DFT results

Q: What does rev-vdW-DF2 give for the reaction Ni(tmeda)Cl2* + SiI3* → Ni(tmeda)Cl* + SiClI3* on Ni/Si-terminated NiSi(010) (axes b < a < c) (tmeda: tetramethylethylenediamine) (remark: the surface itself rearranges; a reactant or product has no intact minimum; further bonds break past the saddle)?
A: The length of the breaking Ni-Cl bond in the transition state is 2.58 angstrom, the chlorine-silicon distance in the activated complex (bond being formed) is 3.20 angstrom, the TS imaginary mode frequency with a frozen slab (absolute value) is 36 cm^-1, the total net Bader charge of the adsorbed species in the TS geometry is -0.76 e and the ΔE_ZPE‡ for the forward reaction is 0.01 eV.

Task: estimate the rev-vdW-DF2 result for the Langmuir–Hinshelwood step Al(N(CH3)2)2* + NiCl2* → Al(N(CH3)2)2Cl* + NiCl* on the Al-terminated Ni2Al3(10-11) slab.
Answer: length of the breaking Ni-Cl bond in the transition state 2.38 angstrom, aluminum-chlorine distance in the activated complex (bond being formed) 2.77 angstrom, TS imaginary mode frequency with a frozen slab (absolute value) 69 cm^-1, total net Bader charge of the adsorbed species in the TS geometry -3.51 e and ΔE_ZPE‡ for the forward reaction 0.00 eV